Compound	Symmetry	Method	Remark	Bulk over shear modulus	Longitudinal sound speed [km/s]	Transverse sound speed [km/s]	Mean sound speed [km/s]	Debye temperature [K]	Minimum lattice thermal conductivity [W/(m K)]
SrMnNiGe2	I-4m2	r2SCAN	metallic, and in good metals electrons carry most of the heat	1.61	4.66	2.72	3.01	337	0.79
La2PdAl3	R-3m	r2SCAN	metallic, and in good metals electrons carry most of the heat	1.90	4.75	2.64	2.94	315	0.72
NiRhTeO6	P42nm	r²SCAN+U	-	2.21	7.16	3.80	4.25	574	1.7
ScPd6Al5	Cmmm	r2SCAN	metallic, and in good metals electrons carry most of the heat	3.14	5.45	2.58	2.90	352	0.98
C6H5AsN2S2	P-1	r²SCAN+rVV10	-	2.63	2.97	1.49	1.68	215	0.62
Zr2NiPt	P21/m	r2SCAN	metallic, and in good metals electrons carry most of the heat	3.42	4.73	2.17	2.44	278	0.74
MnCoNiGe	F-43m	r2SCAN	metallic, and in good metals electrons carry most of the heat	2.09	5.85	3.16	3.53	458	1.3
CaPt3O6	Cmmm	r2SCAN	-	2.85	5.49	2.69	3.02	394	1.2